DFT results

With r2SCAN+rVV10, we obtain for LiSn2Se3 (space group C2/c) a mean atomic volume of 23.8 Å^3/atom.
Calculations on ScBi2KO6 (space group R3, No. 146) with r2SCAN yield an enthalpy of formation of -1.91 eV atom⁻¹.
With r2SCAN+rVV10, we obtain for CsScI3 (space group P63/mmc) a spectral width of the transparent region above the lowest plasmon frequency of 2.68 eV, a plasma energy (minimum over polarisation directions) of 0.85 eV and a solar absorptance of a flat surface of 83 %.
Calculations on Ca2NaN (space group P63/mmc, No. 194) with PBEsol yield a line resistivity at 8 nm linewidth and 300 K (square cross-section) of 19.6 μΩ cm.
With HSE06+D3, we obtain for Ga2HgAg2Te5 (space group Cm, No. 8) an enthalpy of formation of -0.26 eV atom⁻¹.
Calculations on scheelite-type V2ThPbO8 (space group I-4, No. 82) with r2SCAN, averaged at 300 K yield an average hole effective mass of 1.58 m0.
With r2SCAN+rVV10, we obtain for TlRb2Po6 (space group Immm, No. 71) a mean atomic volume of 42.6 Å^3/atom.
Calculations on LuGaSeS (space group R3m) with HSE06 yield a calculated VBM–CBM gap of 1.59 eV.
Calculations on LiSr3NbO6 (space group R-3c) with HSE06 (remark: without LO-TO splitting) yield an ω_max(Γ) of 744 cm-1.
With derived from a calculation of effective masses (r2SCAN on HSE06's structure, without spin-orbit coupling), we obtain for TiHfBa2O6 (space group Fm-3m, No. 225) an electron Fermi surface complexity factor of 7.0.
Calculations on Ca3K2Si3O10 (space group C2/c, No. 15) with r2SCAN yield a clamped-ion dielectric permittivity ε(∞) of 2.82, a frequency of the lowest-lying optical mode of 82 cm-1, a highest Γ-point phonon frequency including LO–TO splitting of 1091 cm-1 and a dielectric factor 1/ε∞ − 1/ε0 in the Fröhlich coupling of 0.254.
With r2SCAN, we obtain for Li2MgH4 (space group Cmmm) an enthalpy of formation of -0.34 eV atom⁻¹.
Calculations on WB2Se2S2 (space group P3m1, No. 156) (carriers: holes) with full matrix elements in PBEsol, on HSE06's bands yield a μh from full matrix elements of 620 cm2/V·s.
Calculations on 3R-copper scandium oxide with r2SCAN yield an enthalpy of formation of -2.59 eV atom⁻¹.
Calculations on Al2In2Si3O10 (space group Fdd2, No. 43) with r2SCAN yield a clamped-ion permittivity ε∞ computed with the r2SCAN functional of 2.95.
With r2SCAN, we obtain for BaHfB2O6 (space group R-3, No. 148) an electron effective mass for density of states calculations of 1.43 m0, an electron effective mass in the lightest direction of 0.91 m0, a maximum directional electron effective mass of 2.78 m0, an energy separation to the next conduction band at the CBM of 0.50 eV, a density of states effective mass of holes mdh of 3.93 m0 and a lowest hole effective mass in any crystal direction of 2.50 m0.